DFT results

r2SCAN with spin–orbit coupling predicts that conduction electrons in ordered Cd0.2Zn0.8O (I-4m2, No. 119) (remark: The undoped crystal's own electrons and holes change the coefficient by 10 μV/K or more up to 10¹⁸ per cm³ at 900 K, and the second set's often at heavier doping and lower temperature too. Those values hang on the gap, and on giving electrons and holes the same relaxation time. r2SCAN usually makes a gap too narrow. HSE06 gives these bands a gap of 1.88 eV) has a thermopower at 900 K for a doping level of 1e+18 cm⁻³ of -332 μV/K, a thermopower at 900 K for a doping level of 1e+19 cm⁻³ of -221 μV/K and a thermopower at 900 K for a doping level of 1e+20 cm⁻³ of -85 μV/K. DFT-r2SCAN gives HfZrO4 (P-1) a square root of the 1D mean-square displacement of O at 0 K of 5.3 pm, a square root of the 1D mean-square displacement of O at room temperature of 7.2 pm, a square root of the 1D mean-square displacement of Zr at 0 K of 3.1 pm, a square root of the 1D mean-square displacement of Zr at room temperature of 5.5 pm, a square root of the 1D mean-square displacement of Hf at 0 K of 2.7 pm and a square root of the 1D mean-square displacement of Hf at room temperature of 5.4 pm. DFT-r2SCAN gives SrCaZn2F8 (I-4, No. 82) an electronic part of the relative permittivity (ε_el) of 2.25, an ionic dielectric constant ε_ion of 9.30, a refractive index of 1.50, an optical anisotropy Δn of 0.007, a reflectance in the transparent region below the gap of 0.040 and an electronic polarizability volume of 11.3 Å³ per formula unit. r2SCAN with spin–orbit coupling gives conduction electrons in SrCa2BN3 (P4/mmm, No. 123) (remark: The undoped crystal's own electrons and holes change the coefficient by 10 μV/K or more up to 10¹⁸ per cm³ at 600 K and up to 10¹⁹ at 900 K, and the second set's often at heavier doping and lower temperature too. Those values hang on the gap, and on giving electrons and holes the same relaxation time. r2SCAN usually makes a gap too narrow. HSE06 gives these bands a gap of 0.87 eV) a thermopower at 900 K for a doping level of 1e+18 cm⁻³ of -105 μV/K, a thermopower at 900 K for a doping level of 1e+19 cm⁻³ of -234 μV/K and a thermopower at 900 K for a doping level of 1e+20 cm⁻³ of -149 μV/K. HSE06 with spin–orbit coupling gives conduction electrons in BaMg2O3 (Immm, No. 71) a thermopower at 600 K for a doping level of 1e+18 cm⁻³ of -522 μV/K, a thermopower at 600 K for a doping level of 1e+19 cm⁻³ of -326 μV/K, a thermopower at 600 K for a doping level of 1e+20 cm⁻³ of -153 μV/K and a thermopower at 600 K for a doping level of 1e+21 cm⁻³ of -52 μV/K. DFT-r2SCAN gives A-type Pr2O3 (P-3m1) a vibrational Helmholtz free energy at 50 K of 51 meV per atom, a vibrational Helmholtz free energy at 100 K of 49 meV per atom, a vibrational Helmholtz free energy at 200 K of 36 meV per atom, a vibrational Helmholtz free energy at 298 K of 15 meV per atom, a vibrational Helmholtz free energy at 600 K of -90 meV per atom and a vibrational Helmholtz free energy at 1000 K of -285 meV per atom. r2SCAN with spin–orbit coupling predicts that CaZn7O8 (P3m1, No. 156) has a relaxation-time-normalized electrical conductivity of the undoped crystal parallel to the a axis at 900 K of 0.00077 ×10¹⁸ per Ω m s and an intrinsic c-axis conductivity per unit relaxation time (σ_c/τ) at T = 900 K of 0.00073 ×10¹⁸ per Ω m s. DFT-r2SCAN gives SmPO4 (P6422) (at 300 K) a median MFP of heat-carrying phonons of 29 nm, a v_median of heat-carrying phonons of 3.0 km/s and a median heat-carrier lifetime of 7.7 ps.